Compound, Space group, Case, Theory, Result
Ge1 S10 Si1 Tl4, P1, -, DFT-LDA, computed bandgap 1.0 eV
Ta2NbW8, C2/m, at 6 GPa, DFT (PBEsol), cell volume per atom 16 Å3/atom